{"formula": "BiMoO4", "sg": "P21/c", "case": "temperature: 300", "xc": "r2SCAN meta-GGA", "four-phonon scattering rate of heat-carrying phonons normalized to their total rate at 300 K (Boltzmann equation, r2SCAN functional) [%]": 7.7, "phonon mean free path at 50% cumulative lattice thermal conductivity at 300 K (BTE, r2SCAN) [nm]": 14.8}
{"formula": "LiVCl4", "sg": "P2/c", "case": "temperature: 300", "xc": "r2SCAN+rVV10", "four-phonon scattering rate of heat-carrying phonons normalized to their total rate at 300 K (Boltzmann equation, r2SCAN functional) [%]": 10.1, "phonon mean free path at 50% cumulative lattice thermal conductivity at 300 K (BTE, r2SCAN) [nm]": 17.6}
{"formula": "AgZnGaS3", "sg": "I-42d", "case": "temperature: 300", "xc": "r2SCAN meta-GGA", "four-phonon scattering rate of heat-carrying phonons normalized to their total rate at 300 K (Boltzmann equation, r2SCAN functional) [%]": 20.7, "phonon mean free path at 50% cumulative lattice thermal conductivity at 300 K (BTE, r2SCAN) [nm]": 69.5}
{"formula": "Ba3Sn2", "sg": "P4/mbm", "case": "temperature: 300", "xc": "r2SCAN meta-GGA", "four-phonon scattering rate of heat-carrying phonons normalized to their total rate at 300 K (Boltzmann equation, r2SCAN functional) [%]": 10.7, "phonon mean free path at 50% cumulative lattice thermal conductivity at 300 K (BTE, r2SCAN) [nm]": 13.0}
{"formula": "Gd2Ni2Cl", "sg": "P63/mmc", "case": "temperature: 300", "xc": "r2SCAN+rVV10", "four-phonon scattering rate of heat-carrying phonons normalized to their total rate at 300 K (Boltzmann equation, r2SCAN functional) [%]": 11.9, "phonon mean free path at 50% cumulative lattice thermal conductivity at 300 K (BTE, r2SCAN) [nm]": 5.5}
{"formula": "NaNb3O6", "sg": "Immm", "case": "temperature: 300", "xc": "r2SCAN meta-GGA", "four-phonon scattering rate of heat-carrying phonons normalized to their total rate at 300 K (Boltzmann equation, r2SCAN functional) [%]": 7.9, "phonon mean free path at 50% cumulative lattice thermal conductivity at 300 K (BTE, r2SCAN) [nm]": 47.2}
{"formula": "Mg2ZnO3", "sg": "Immm", "case": "temperature: 300", "xc": "r2SCAN meta-GGA", "four-phonon scattering rate of heat-carrying phonons normalized to their total rate at 300 K (Boltzmann equation, r2SCAN functional) [%]": 10.5, "phonon mean free path at 50% cumulative lattice thermal conductivity at 300 K (BTE, r2SCAN) [nm]": 155.8}
{"formula": "AgCu2AsTe4", "sg": "I-4", "case": "temperature: 300", "xc": "r2SCAN meta-GGA", "four-phonon scattering rate of heat-carrying phonons normalized to their total rate at 300 K (Boltzmann equation, r2SCAN functional) [%]": 16.0, "phonon mean free path at 50% cumulative lattice thermal conductivity at 300 K (BTE, r2SCAN) [nm]": 52.9}